First-principles data

We ran harmonic transition-state theory on rev-vdW-DF2 on H abstraction from CH$_{3}$CH$_{2}$I* to give CH$_{2}$CH$_{2}$I* and H* on Mo(110) bearing 1.7 PhEt per nm² (1.75 nm² cell, PhEt: ethylbenzene) (remark: this method missed its lab check on clean surfaces' barriers; the layer rearranges into a higher form than its reference, and a lower one may exist; the search may have missed a lower arrangement of the layer; any barrier to entering the layer is left out; the saddle is mainly another motion than the bond's breaking; may be too fast, as any rise to the separated fragments isn't counted; a reactant or product has no intact minimum; further bonds break past the saddle) and found that its decadic logarithm of the reactive sticking coefficient at 300 °C in the absence of blocking by the layer is 0.0.

When the reaction CH3CH2I* → C2H5* + I* on Ru(0001) precovered with 1.3 dmbd per nm² (1.59 nm² cell, dmbd: 2,3-dimethylbutadiene) is calculated with harmonic transition-state theory on optB88-vdW//rev-vdW-DF2 (remark: the same calculation in rev-vdW-DF2 missed its lab check on clean surfaces' barriers; any barrier to entering the layer is left out; further bonds break past the saddle), the decadic logarithm of the reactive sticking coefficient at 300 °C in the absence of blocking by the layer is 0.0.